Simulation summary

1. ZnAl2O4 spinel: MACE-MPA-0 (machine-learned potential) highest zone-centre vibration of the computed cell 720.6 cm⁻¹
2. cubic Li2AuGa(110) (F-43m, cubic), thickness t = 8.7 Å: PET-OMat-S (machine-learned potential) surface energy 0.76 J/m2
3. LiBaBi (P-62m), (10-10) surface, 7.3 Å film: PBE mean distance to the nearest neighbour 3.201 Å, distance between the film's outermost nuclei 6.103 Å, shortest distance between two atoms 2.933 Å
4. trigonal ordered Sn0.25Ge0.5625Si0.1875 (P3m1, trigonal): PBE+D3(BJ) (remark: doubtful: it includes the strain energy of another functional's geometry) formation energy 0.09 eV/atom
5. ThCr2Si2-type BaRh2As2 (I4/mmm, tetragonal): PBE (remark: doubtful: it includes the strain energy of another functional's geometry) formation energy -0.77 eV/atom
6. orthorhombic ordered Zr0.5Ti0.5Si (Pmn21, orthorhombic): PBEsol lowest optical phonon at the zone centre (negative if imaginary) 159.9 cm⁻¹
7. tsumgallite (HGaO2), (010) face, thickness t = 6.0 Å: LDA (remark: doubtful: it includes the strain energy of another functional's geometry) surface energy 1.80 J/m2
8. monoclinic Ga3AsSbP (Cm, monoclinic): PBEsol formation energy -0.24 eV/atom
9. monoclinic ordered Ga0.4Al0.6 (C2/m, monoclinic), Zn_Ga defect, 1/12 substitution: PBEsol (remark: doubtful) density of states within about 0.4 eV of the Fermi level 0.365 states/eV per atom
10. rhombohedral Bi3Se4 (R-3m, rhombohedral): LDA (VWN) density of states within about 0.2 eV of the Fermi level 0.388 states/eV per atom
11. C54 TiGe2(001) (Fddd, orthorhombic), thickness t = 11.0 Å: LDA (remark: doubtful: it includes the strain energy of another functional's geometry) surface energy 1.90 J/m2
12. monoclinic Te (C2, monoclinic), neutral O_i defect, referenced to the elemental phases, 24 atoms per supercell, biaxial ε_∥ = -2% in (11-20): MACE-MPA-0+D3(BJ) (machine-learned potential) formation energy -0.62 eV